First-principles data

r2SCAN ΔSCF on r2SCAN+rVV10 geometries predicts that a surface Zr atom (bonded to 8 O; 1.9 Å below the adsorbate-free surface's top heavy atom) beside intact adsorbed Si(OEt)4 on hydroxylated m-ZrO2(-111) at a bridging OH coverage of 4.5 nm⁻² (areal coverage of 0.75 per square nanometer) (remark: its lab check passed, but had no case like this; a bond of the surface opens; less sure for a transition metal in a compound) has a Zr 3d5/2 BE shift from the substrate signal of 0.21 eV, a Zr 3d5/2 BE shift from the substrate line (initial-state part only) of 0.18 eV and a relaxation contribution to the Zr 3d5/2 chemical shift with respect to the substrate peak of 0.03 eV.
r2SCAN+rVV10 gives a shorted capacitor of wurtzite Al0.67Sc0.33N (0001) between Ti-ended TiN(111) electrodes (8 cation planes thick, ordered alloy with zigzag chains of the rarer cation, rock-salt TiN strained to fit the film, abrupt single-domain model, polarized from bottom to top, with one added N atom in the layer of cation plane 5 from the bottom, one per 55 Å², neutral cell, planes counted from the interface that the polarization points away from) (remark: not checked against measurements; the electrode is strained by up to 5.6%) a Fermi-level density of states of cation layer 7 of 0.0082 per eV per cation and a Fermi-level density of states of cation layer 8 of 0.035 per eV per cation.
ωB97M-V//r2SCAN+rVV10 gives EtSH adsorbed on bare rutile GeO2(110) (molecularly adsorbed at 0.93 per nm²) (remark: not checked against measurements; depends on the slab's thickness) an E_slab+ads − E_slab − E_ads,free of -1.58 eV.
rev-vdW-DF2 predicts that the dissociation AlH(CH3)2* → Al(CH3)2* + H* on the mixed Al/Ni-terminated NiAl(110) surface precovered with 2.4 dmap per nm² (1.64 nm² cell, dmap: 1-dimethylamino-2-propoxide) (remark: this method missed its lab check on clean surfaces' barriers; the layer has a lower arrangement that the search missed; only an estimate, as no saddle converged; it binds differently on the clean surface; the clean surface's cell may differ in width; the top lies below the separated reactants or products) has an ETS(covered) − ETS(clean), both relative to the gas phase of -0.04 eV.
r2SCAN+rVV10 predicts that atomic N adsorbed on fluorinated hexagonal La2O3(0001), with 15.0 F per nm² (coverage 0.83 per nm²) (remark: not checked against measurements; one of several forms of this termination; the surface is metastable, as it has a lower form; a bond of the surface opens) has an E_slab+ads − E_slab − E_ads,free of -1.98 eV and an E(adsorbate/surface) − E(surface) − ½E(N2) of 2.82 eV.
r2SCAN on HSE06 geometries predicts that a sodium atom occupying an aluminum lattice site in corundum (Al2O3) (charge +1, spin 3/2, about C3 symmetry, nucleus: Al with 6 O at 1.83 to 2.00 Å, 1.86 Å from the atom with the most spin, mean of 3 alike) (remark: the ground state is unsure) has a net unpaired spin inside the atomic Voronoi polyhedron of -0.004 electrons.
r²SCAN gives a free-standing 0.75 nm thick (101) film of CuAl2 (I4/mcm) (12 atomic layers, both faces Al-terminated and cut 0.34 Å above the next Cu layer, with 4.3 Cl atoms/nm² adsorbed in an ordered layer on the top face, 300 K, current along [010]) (remark: not checked against measurements) a ballistic electrical conductance per unit width with a rigid -0.2 eV shift of the Fermi level of 5.43 G₀/nm, a ballistic electrical conductance per unit width with a rigid -0.1 eV shift of the Fermi level of 5.62 G₀/nm, a ballistic electrical conductance per unit width with a rigid +0.1 eV shift of the Fermi level of 6.28 G₀/nm and a ballistic electrical conductance per unit width with a rigid +0.2 eV shift of the Fermi level of 5.61 G₀/nm.
transition-state theory with Eckart tunneling on PW6B95-D3(BJ)//ωB97X-D3(BJ) gives the protonolysis reaction MoF5(g) + CH3OH(g) → Mo(CH3O)F4(g) + HF(g) (remark: the same calculation in ωB97M-V missed its lab check on rates; overstated, as the saddle lies below the reactants) a log₁₀ of the rate coefficient in cm³ molecule⁻¹ s⁻¹ at 100 °C in the high-pressure limit of -12.6, a log₁₀ of the rate coefficient in cm³ molecule⁻¹ s⁻¹ at 200 °C in the high-pressure limit of -13.0, a log₁₀ of the rate coefficient in cm³ molecule⁻¹ s⁻¹ at 300 °C in the high-pressure limit of -13.2 and a log₁₀ of the rate coefficient in cm³ molecule⁻¹ s⁻¹ at 400 °C in the high-pressure limit of -13.3.
HISS + one-dimensional multiphonon theory with HSE06 coupling predicts that the selenium–zinc complex (Se_Si–Zn_Si) in diamond cubic Si (net spin moment: 1 μB for charge +1, 0 μB for charge 0) (remark: the carrier changes its orbital on the way; from an extrapolated curve; such values missed their lab check badly, and real capture can be far faster) has a hole-capture cross section of the 0 charge state at room temperature, direct multiphonon process of 6e-14 cm².
PBEsol ΔSCF on r2SCAN+rVV10 geometries predicts that a surface Ta atom (bonded to 10 Ta, and to 2 Cl of the adsorbate; 0.1 Å above the adsorbate-free surface's top heavy atom; one of 2 alike) beside reacted TaCl5 (split into Cl3Ta (on Ta) and 2 × Cl (on Ta)) on bare (110)-oriented tantalum surface (areal coverage of 0.81 per square nanometer) (remark: its lab check passed, but had no case like this; other products may be lower) has a Ta 4f7/2 binding energy (referenced to the Fermi level, calibrated to one measured line) of 22.17 eV and a Ta 4f7/2 BE shift from the substrate signal of 0.61 eV.
DD-PBE0 on HSE06 geometries predicts that the magnesium–silicon complex (Mg_C–Si_C) in cubic diamond (C) (charge -1, spin 1/2, about Cs symmetry, nucleus: C with 3 C at 1.45 to 1.53 Å and 1 Mg at 1.83 Å, 2.3 Å from the atom with the most spin) has an isotropic HFCC for ¹³C of 117 MHz, a b(¹³C) (where A∥ = a + 2b) of 35.3 MHz and a net unpaired spin inside the atomic Voronoi polyhedron of 0.282 electrons.
r2SCAN+rVV10 predicts that the band of the antisymmetric C-H stretch of CH2 bonded to two C (one mode per cell) at the reacting site after the step Ru(chd)(CO)3 → Ru(chd)(CO)2* + CO (chd = 1,3-cyclohexadiene) on α-cristobalite SiO2(101) with a single-silanol density of 4.9 nm⁻² (A_cell = 1.6 nm²) (remark: the product may have lower forms) has an avg. bond length (stretching bonds) of 1.094 Å and a bond-parallel Cartesian force constant k∥ between the two bonded atoms of 29.5 eV/Å².